Computed values

Crystal  Space group  System  observed  Functional  Remark  γ_surf [J/m2]
cubic CuSe (cupric selenide)  F-43m  (110) surface, film thickness 5.7 Å  -  DFT (PBEsol)  -  0.58
tetragonal In4AlP4Sb  I-4  (100) surface, film thickness 9.3 Å  -  MACE-MPA-0 (machine-learned potential)  -  0.69
trigonal ordered Al0.5Ga0.5P  P3m1  (11-20) surface, film thickness 7.8 Å  -  DFT (PBEsol)  doubtful: it includes the strain energy of another functional's geometry  0.86
tetragonal SrNi2Ge2  I4/mmm  (100) surface, film thickness 4.2 Å  -  DFT (PBEsol)  doubtful: it includes the strain energy of another functional's geometry  1.12
AlBN2  P3m1  (11-20) surface, 7.1 Å film  -  DFT (PBE)  -  0.74
orthorhombic FeB4 (iron tetraboride)  Pnnm  (001) surface, film thickness 4.5 Å  -  DFT-LDA  doubtful: it includes the strain energy of another functional's geometry  2.90
monoclinic Os4Cd3Si3  C2/m  (100) surface, film thickness 14.0 Å  -  DFT (PBEsol)  -  1.42
monoclinic CoPtNiAl3  C2/m  (110) surface, film thickness 14.6 Å  -  DFT (PBE)  -  1.56
cubic Sr2HfSiO6  Fm-3m  (110) surface, film thickness 10.9 Å  -  MACE-MPA-0 (machine-learned potential)  -  2.22
CsCl-type caesium iodide  -  (110) surface, film thickness 9.6 Å  -  r2SCAN meta-GGA  doubtful: it includes the strain energy of another functional's geometry  0.13
alpha′-Ag3In  Pm-3m  (111) surface, 4.9 Å film  -  DFT (PBE)  -  0.55
rhombohedral CoAl (cobalt monoaluminide)  R-3m  (11-20) surface, film thickness 6.7 Å  -  MACE-MPA-0 (machine-learned potential)  -  1.85
cubic Au (gold)  Fm-3m  (111) surface, film thickness 11.8 Å  Au (Fm-3m): mean surface energy 1.41 J/m² (near melting point)  EAM (force field)  -  1.20
trigonal Zn4SSe2Te  P3m1  (11-20) surface, film thickness 4.0 Å  -  DFT (PBEsol)  -  0.27
orthorhombic LiSiNO  Pca21  (100) surface, film thickness 13.1 Å  -  r2SCAN meta-GGA  -  1.76
tetragonal Nb4CN2  I4/mmm  (100) surface, film thickness 8.9 Å  -  PET-OMAD-S (machine-learned potential)  -  1.62
hexagonal KSnAs  P63mc  (10-10) surface, film thickness 10.7 Å  -  r2SCAN meta-GGA  -  0.64
tetragonal ZrCuSiP  P4/nmm  (100) surface, film thickness 5.3 Å  -  MACE-MPA-0 (machine-learned potential)  -  1.68
rocksalt titanium(III) nitride  Fm-3m  (110) surface, film thickness 7.4 Å  -  PET-OMAD-S (machine-learned potential)  -  3.04
orthorhombic PdNi  Pmmn  (001) surface, film thickness 16.2 Å  -  SevenNet-0 (machine-learned potential)  -  1.42
orthorhombic WMo2Si6  C222  (001) surface, film thickness 6.6 Å  -  DFT (PBE)  doubtful: it includes the strain energy of another functional's geometry  1.99
trigonal CaAl2Si2  P-3m1  (11-20) surface, film thickness 8.3 Å  -  DFT (PBE)  -  0.86
monoclinic ordered Ge0.5Si0.5O2  P21  (100) surface, film thickness 4.4 Å  -  DFT (PBE)  -  0.45
orthorhombic PdNiGe2  Pmn21  (100) surface, film thickness 7.0 Å  -  DFT (PBEsol)  -  1.48